{"compound": "rutile cell of 8 TiO2 formula units in which tin replaces 1 of the titanium atoms", "system": "(110) film at 0% biaxial strain, space group C2/m", "method": "PBEsol", "remark": "not checked against measurements", "deformation energy vs. the unstressed lattice [meV per formula unit]": 0.0, "mean in-plane stress (positive for tension) [GPa]": 0.0}
{"compound": "rock salt GaN with Y on 8.33% of the cation sites", "system": "stress-free, one quasi-random Ga44Y4N48 cell", "method": "r2SCAN", "remark": "not checked against measurements", "a [Å]": 4.292}
{"compound": "non-crystalline Al2O3 with 7.2 surface OH groups per square nanometer", "system": "butylphosphonic acid adsorbed, 1.11 nm² cell", "method": "transition-state theory on r²SCAN+rVV10", "remark": "not checked against measurements; one patch of a glass that a learned potential made; the slab has a lower form", "Arrhenius activation energy Ea,des for desorption of the intact molecule, T = 250 °C [eV]": 2.59, "log10 of the pre-exponential factor for molecular desorption in s⁻¹ at 250 °C": 22.2, "decadic logarithm of the molecular desorption rate constant in s⁻¹ at 150 °C": -8.7, "decadic logarithm of the molecular desorption rate constant in s⁻¹ at 250 °C": -2.8, "decadic logarithm of the molecular desorption rate constant in s⁻¹ at 350 °C": 1.2, "decadic logarithm of the molecular desorption rate constant in s⁻¹ at 450 °C": 4.1}
{"compound": "β-SiC", "system": "silicon interstitial (Si_i), in its lowest form at each charge", "method": "DD-r²SCAN", "remark": "not checked against measurements", "(+3/+4) defect level above the top of the valence band [eV]": 1.66, "pressure coefficient of the (+4/+3) transition level relative to the valence band maximum [meV/GPa]": -4, "pressure derivative of the (+4/+3) level depth below the conduction-band minimum [meV/GPa]": 2}
{"compound": "the aqueous conversion of [Cu(C3H4N2)2(H2O)4]²⁺ (octahedral, doublet, ligand bound by 2 ring N, protonated at ring N ×2) to [Cu(C3H4N2)2(H2O)3]²⁺ (square pyramidal, doublet, ligand bound by 2 ring N, protonated at ring N ×2)", "system": "balanced by liquid water; ligand, in any protonation state: pyrazole", "method": "PBE0-D3(BJ)/SMD//B3LYP-D4 with no outer waters", "remark": "not checked against measurements", "ΔG⦵ at 25 °C [kJ mol⁻¹]": -0.9}
{"compound": "gas-phase ion-pair formation e⁻ + SiEtF3 → SiF3⁻ + C2H5⁺ + e⁻", "method": "PBE0-D3(BJ)//ωB97X-D3(BJ)", "remark": "not checked against measurements", "thermodynamic threshold (T = 0 K) [eV]": 9.88}
{"compound": "vacuum-separated Hf0.5Zr0.5O2 (001) slab containing 8 cation planes and constructed from the non-centrosymmetric orthorhombic structure (space group Pca2_1)", "system": "polar axis c, Hf and Zr in alternate planes, 1×2 cell, with 1 × (O²⁻ added on the positive face and O²⁻ taken off on the negative face) per 53 Å² cell", "method": "r²SCAN+rVV10", "remark": "the same calculation in HSE06 missed its lab check; the k-mesh can miss a band edge", "bulk-based ionization potential (IP) of the positive polar face [eV]": 7.49, "E_vac − E_VBM(bulk) at the negative polar surface [eV]": 7.91}
{"compound": "adsorbed SiHI2 on the Si-terminated (111) surface of CoSi2 at a preadsorbed Si coverage of 16.1 atoms nm⁻²", "system": "1.12 nm² cell", "method": "rev-vdW-DF2", "remark": "this method missed its lab check on clean surfaces; an adsorbed state may be short-lived", "change in E_ads with respect to the pristine surface (positive = less strongly bound) [eV]": 0.36}